WC gives tetragonal Al5 Mg2 (I4/mmm) (+1.2% uniaxial strain along [110]) a density of states within about 0.2 eV of the Fermi level of 0.386 states/eV per atom.
revTPSS gives monoclinic Nb2 Se5 (P2/m) (at 2 GPa) a density of states within about 0.2 eV of the Fermi level of 0.599 states/eV per atom.
PBE predicts that Hf5C2N3 (C2/m) has a density of states within about 0.2 eV of the Fermi level of 0.227 states/eV per atom.
PBE predicts that hexagonal N1 W1 (P6_3/mmc) has a density of states within about 0.2 eV of the Fermi level of 0.318 states/eV per atom.
r2SCAN gives Nb3Ir (Pm-3n) (+2.4% biaxial strain in the (001) plane, other dimensions held) (remark: doubtful: the k-mesh, or the interpolation on it, may be too coarse) a density of states within about 0.2 eV of the Fermi level of 0.565 states/eV per atom.
r2SCAN gives tetragonal Ba1 O6 Pb2 Sr1 (P4/mmm) (remark: doubtful) a density of states within about 0.2 eV of the Fermi level of 0.107 states/eV per atom.
PBEsol predicts that monoclinic Be3 O3 Te1 Zn1 (Pm) has a density of states within about 0.2 eV of the Fermi level of 0.081 states/eV per atom.
PBE predicts that B1 ZrN has a density of states within about 0.2 eV of the Fermi level of 0.336 states/eV per atom and a mean Fermi velocity of 10.11 10⁵ m/s.